DFT-PBEsol run on Zn4Au3NiSr2 [Amm2] finished: calculated band gap = 0.0 eV
r2SCAN0+SOC run on AlGa5InP7 [R3m], on the lattice of InGa5AlAs7 finished: calculated band gap = 2.5 eV
DFT-HSE06 run on SnRh2Ba [R-3m], -1.5% uniaxial strain along [0001] finished: calculated band gap = 0.0 eV
DFT-HSE06 run on Ta6As5P [P-62m] finished: calculated band gap = 0.0 eV
DFT-HSE06 run on Au2Ti [P4/nmm] finished: calculated band gap = 0.0 eV
WC run on Ru5NiTi [P4/mmm] finished: calculated band gap = 0.0 eV
optB86b-vdW run on TiNi4Ge3 [Im-3m] finished: calculated band gap = 0.0 eV
DFT-HSE06 run on ZnCd2MgS4 [R3m] finished: calculated band gap = 2.6 eV